| Crystal | Symmetry | Case | Theory | Remark | Result |
|---|---|---|---|---|---|
| adsorbed acetylacetonate decomposing to CH3C(O)CHC(CH2)O* + H* on an Ni/Si-terminated NiSi(111) slab | - | acac: acetylacetonate | harmonic transition-state theory on rev-vdW-DF2 | this method missed its lab check on barriers | log10 kf(200 °C) in s⁻¹ 5.7; log10 kf(300 °C) in s⁻¹ 6.8; log10 kf(400 °C) in s⁻¹ 7.7; log10 kb (s⁻¹ per site, unit coverages) at 300 °C 4.6 |
| AlN(0001) slab in which three of every four top aluminum atoms carry NH2 and the fourth carries NH3 | - | HfCl4 adsorbed, supercell area 1.00 nm², p_gas = 10 Pa | transition-state theory on optB88-vdW//r2SCAN+rVV10 | not checked against measurements; the polar slab has an unscreened field | log10(equilibrium coverage) of the molecularly adsorbed species at 250 °C, as a fraction of sites and with reactions neglected -1.2 |
| formation of [CuBr(H2O)4]⁺ from [Cu(H2O)6]²⁺ and Br⁻ in aqueous solution with release of 2 H2O | - | - | PBE0-D3(BJ)/SMD//B3LYP-D4 with 12 explicit outer waters | the same calculation in ωB97M-V/SMD missed its lab check; the method's mean absolute error on like measurements is 2.2 log units | base-10 logarithm of the binding constant K at 25 °C 3.6 |
| the gas-phase oxidative addition Ru(C6H6) + H2 → RuH2(C6H6) | - | - | r2SCAN-D4//ωB97X-D3(BJ) (ωB97X-V for some structures) | the same calculation in ωB97M-V missed its lab check on activation energies; DFT didn't confirm the whole path | TS enthalpy at 298 K vs. separated reactants (triplet path, step 2 of 2) -82.1 kJ/mol |
| HfO2 in the tetragonal P42/nmc structure with Al replacing 6.25% of the cations, charge-balanced by vacancies on 1.56% of the O sites | - | in-plane cell vectors of the polar phase's (001) plane scaled by 0% biaxial strain, own orientation of lowest energy, one special quasi-random Hf30Al2O63 cell | r2SCAN meta-GGA | not checked against measurements; the tetragonal cell is distorted, and is tetragonal only on average | shortest lattice parameter of the pseudocubic cell 5.010 angstrom; intermediate pseudocubic lattice parameter 5.064 angstrom; longest pseudocubic axis 5.244 angstrom |
| beryllium-doped ZrO2 in the polar Pca2_1 phase, Be on 3.12% of cation sites with compensating V_O on 1.56% of O sites | - | (111) layer biaxially strained by -2%, one Zr31BeO63 quasirandom cell, no configurational averaging | r2SCAN+rVV10 | - | density 6.030 g cm⁻³; effective polar phonon wavenumber 319 cm-1 |
| gas-phase reaction Zr(OMe)4 + HF → ZrF(OMe)3 + MeOH | - | - | PBE0-D3(BJ) | not checked against measurements | reaction enthalpy ΔHr at T = 298 K -47.5 kJ/mol; ΔS(298 K, 1 bar) for the reaction 24 J/(mol K) |
| amorphous Al2O3 surface with an OH density of 7.2 nm⁻² | - | Mo(CO)6 adsorbed on a full inhibitor layer of ethanethiol (bound by EtSH + OH* → C2H5S* + H2O; 4.5 per nm²), less one molecule per cell,, supercell area of 1.11 nm² | ωB97M-V//r2SCAN+rVV10 | not checked against measurements; one patch of a glass that a learned potential made; the slab has a lower form | adsorption energy for molecular (undissociated) adsorption, negative if favourable -0.75 eV |
| interfacial Ru in the Cu(111)/Ta-TaN(0001) coincidence interface (Ta-terminated TaN, WC structure type) | - | A = 0.66 nm² per solute, coincidence lattice of 4:3 surface meshes, azimuthal rotation 30°, TaN strained by -0.6% and -0.6% | r2SCAN meta-GGA | this method missed its lab check; an idealized interface, with no sites tried inside the TaN; the host has moments that may be an artifact; the conductor would break within itself first | Rice-Wang ΔW_sep per solute, solute retained on the cleaved Cu surface (< 0 embrittling) 1.19 eV; work of separation with solute minus that without, per area (solute on the Cu side of the fracture) 0.29 J m-2 |
| pre-reaction complex of the gas-phase oxidative addition Ru(CH2CHCHCH2)(CO)2 + SiH2Cl2 → RuH(CH2CHCHCH2)(SiHCl2)(CO)2 | - | spin singlet | ωB97X-D3(BJ) | - | Si–H separation for the bond that undergoes scission in the reaction 1.47 angstrom; Mayer bond index of the Si-H bond that the reaction cleaves 0.95; Ru–Si distance (bond formed in the reaction) 3.30 angstrom; bond order (Mayer) of the Ru–Si bond formed on going from reactants to products 0.07; Ru–H distance (bond formed in the reaction) 3.41 angstrom; bond order (Mayer) of the Ru–H bond formed on going from reactants to products 0.00 |
| monoclinic zirconium oxide | P21/c | N_O, charge -1, at a 4-fold site of O, C1 symmetry, atom: the defect's N, with 4 Zr and 1 O as neighbours | PBEsol at r2SCAN's lattice | - | Einstein frequency along the stiffest axis (all other atoms fixed) 619 cm-1 |
| gas-phase reaction Ag(hfac)(OH2) → Ag(hfac) + H2O | - | hfac: hexafluoroacetylacetonato | a collision-limit estimate on PBE0-D3(BJ) | not checked against measurements | log10 of the upper limit to the high-pressure-limit rate constant (s⁻¹) at 200 °C 10.1; log10 of the upper limit to the high-pressure-limit rate constant (s⁻¹) at 300 °C 11.2; log10 of the upper limit to the high-pressure-limit rate constant (s⁻¹) at 400 °C 12.0 |
| 2×1-reconstructed Si(100) with each dimer atom terminated by one H | - | reaction Si-H* + Hf(MeCp)2Me(OMe) → Si-Hf(MeCp)2(OMe)* + CH4 (ligand exchange on a hydrogen-ended surface), surface supercell of 1.18 nm² | rev-vdW-DF2//r2SCAN+rVV10 | not checked against measurements; includes a rearrangement after desorption | E_des of the gaseous product -0.49 eV |
| isolated system of one neutral xenon atom and one neutral tantalum atom | - | for the lowest-energy unrestricted determinant found | scalar-relativistic Hartree-Fock | unlike r2SCAN's | N↑ − N↓ at 1.6 Å separation 5; N↑ − N↓ at 3 Å separation 5; N↑ − N↓ at 3.25 Å separation 5 |
| reaction IrS3(g) + e⁻ → IrS2(g) + S⁻(g) | - | - | CCSD(T)//ωB97X-D3(BJ) | not checked against measurements; some of this molecule's thresholds have a large triples correction | thermodynamic threshold (T = 0 K) 1.77 eV |
| zinc blende Ge0.5Si0.5 | - | germanium vacancies, ordered host, defect in charge state +2, excluding free-carrier scattering | HSE06 (partly with r2SCAN force constants) + T-matrix and Boltzmann transport | the same calculation in r2SCAN missed its lab check on dopants that give free carriers; from a small supercell, whose images affect the defect strongly; the real, disordered material conducts heat much less well; a lower structure may have been missed; this charge state may not be the stable one; rough, as an atom is too loosely held to be harmonic | κ_lat(300 K) at a defect concentration of 1×10¹⁷ cm⁻³ 129 W m⁻¹ K⁻¹; phononic thermal conductivity at 300 K with 1 × 10¹⁸ defects per cubic centimeter 108 W m⁻¹ K⁻¹; lattice heat conductivity for 1 × 10¹⁹ defects per cubic centimeter at 300 K 63.2 W m⁻¹ K⁻¹; phononic thermal conductivity at 300 K with 1 × 10²⁰ defects per cubic centimeter 22.5 W m⁻¹ K⁻¹ |